First-principles data

## AuNiSn2 [P-6m2]
PBE results
N(E) within ~0.2 eV of EF: 0.420 states/eV per atom

## ordered CdSe0.5Te0.5 [R-3m]
PBEsol results
N(E) within ~0.2 eV of EF: 0.309 states/eV per atom
mean Fermi speed: 4.919 10⁵ m/s

## ZrWC2 [P-6m2], +2.4% uniaxial strain along [1-100], other dimensions held
optB88-vdW results
N(E) within ~0.2 eV of EF: 0.633 states/eV per atom
mean Fermi speed: 3.031 10⁵ m/s

## Si5C3 [Cm]
LDA results
N(E) within ~0.2 eV of EF: 0.108 states/eV per atom

## WVS4, sheet
PBE results
N(E) within ~0.2 eV of EF: 0.497 states/eV per atom

## RuNi3CuAl5 [P4mm], +2.4% shear strain between [100] and [001]
r2SCAN results
N(E) within ~0.2 eV of EF: 0.304 states/eV per atom
strain-induced change in total energy: 2.513 meV/atom
shear component of the stress tensor: 2.792 GPa

## Ge2SiC [P-4m2]
r2SCAN results
N(E) within ~0.2 eV of EF: 0.049 states/eV per atom

## InNaO [P4/mmm], +2.4% biaxial strain in the (001) plane, other dimensions held
LDA results
N(E) within ~0.2 eV of EF: 0.216 states/eV per atom
mean Fermi speed: 5.501 10⁵ m/s
strain-induced change in total energy: 6.198 meV/atom
average of the two in-plane principal stresses (tension taken as positive): 2.421 GPa